Q: What does HSE06+D3 give for OsSe2 (Pnnm)?
A: The ΔHf is -0.40 eV/atom.
In the lab, OsSe2 (Pa-3) shows a formation enthalpy of -28.7 kcal/mol (298 K).

Task: estimate the r2SCAN+rVV10 result for rhombohedral Tl3La2Br12Cl3 (No. 155).
Answer: ΔHf -1.26 eV/atom

Q: What does DFT (r2SCAN) give for tetragonal CsAg2BaTe4 (No. 107)?
A: The ΔHf is -0.88 eV/atom.

Task: estimate the DFT (r2SCAN) result for hexagonal LaH3 (No. 185).
Answer: ΔHf -0.68 eV/atom

Q: What does r2SCAN+rVV10 give for monoclinic Te6BrCl2 (No. 8)?
A: The ΔHf is -0.27 eV/atom.

Q: What does r2SCANh give for cubic Cu3PS4 (No. 215)?
A: The ΔHf is -0.37 eV/atom.

Q: What does DFT (r2SCAN) give for orthorhombic TiIrGe (No. 62) (non-spin-polarized)?
A: The ΔHf is -0.78 eV/atom.

Q: What does DFT (r2SCAN) give for orthorhombic Co2GaAl4 (No. 63)?
A: The ΔHf is -0.36 eV/atom.

Q: What does r2SCAN+rVV10 give for tetragonal Bi2NBr2F (No. 115)?
A: The ΔHf is -0.81 eV/atom.

Q: What does DFT (r2SCAN) give for tetragonal Ba2Cu2CdS4 (No. 115)?
A: The ΔHf is -1.30 eV/atom.

Task: estimate the hybrid DFT (HSE06) result for MnO (I-4m2).
Answer: ΔHf -1.92 eV/atom
As measured, MnO (manganosite, Fm-3m) has a formation enthalpy of -92 kcal/mol, or -1.99 eV/atom (298 K).

Q: What does DFT (r2SCAN) give for cubic MoSi (No. 198)?
A: The ΔHf is -0.32 eV/atom.

Task: estimate the r2SCAN+rVV10 result for monoclinic HfTi2N3Cl3 (No. 13).
Answer: ΔHf -1.97 eV/atom

Task: estimate the DFT (PBE) result for hexagonal TbB3O6 (No. 173).
Answer: ΔHf -2.54 eV/atom

Q: What does DFT (r2SCAN) give for monoclinic V5S8 (No. 12)?
A: The ΔHf is -1.20 eV/atom.

Task: estimate the r2SCAN+rVV10 result for monoclinic WSeCl3 (No. 12).
Answer: ΔHf -0.98 eV/atom